Computed values

DFT-LDA run on TaMoS₃Se (P3m1), substitutional As impurity at the S site (site 2 of 3), dopant: As, 8.33% (remark: doubtful) finished: N(E) within ~0.4 eV of EF = 0.452 states/eV per atom
RPBE run on ZnAl2 (P-3m1), Ga substituting for Al, under -3% of biaxial strain in the (0001) plane ({111} on the underlying cubic axes), 25% Ga finished: N(E) within ~0.4 eV of EF = 0.356 states/eV per atom
DFT (PBEsol) run on intermetallic Ag₃Li₃Ga₂ (P6̄m2), neutral Ga vacancy (site 2 of 2), calculated in a cell of 24 atoms finished: N(E) within ~0.4 eV of EF = 0.334 states/eV per atom
DFT-LDA run on tantalum tungsten sulfide (TaWS₄) (P6̄m2), neutral S vacancy (next to 3 W), calculated in a cell of 24 atoms finished: N(E) within ~0.4 eV of EF = 0.393 states/eV per atom